* a free-standing (-101) film of 8 cation layers cut from monoclinic (P21/c) Hf0.5Zr0.5O2, Hf and Zr in alternate planes, 2×1 cell, bare: one-shot HSE06 on r2SCAN+rVV10 orbitals and geometries (remark: not checked against measurements; the k-mesh can miss a band edge) E_vac − E_CBM(bulk) averaged over both faces 1.99 eV
* a free-standing (110) film of 8 cation layers cut from monoclinic (P21/c) ZrO2, at -1.5% biaxial strain, bare: r2SCAN+rVV10 (remark: not checked against measurements; the k-mesh can miss a band edge) E_vac − E_CBM(bulk) averaged over both faces 1.87 eV
* a free-standing (100) film of 6 cation layers cut from monoclinic (P21/c) HfO2, with 2 HF taken up on each face per 27 Å² cell: one-shot HSE06 on r2SCAN+rVV10 orbitals and geometries (remark: not checked against measurements; sensitive to the arrangement of H; the k-mesh can miss a band edge) E_vac − E_CBM(bulk) averaged over both faces 2.95 eV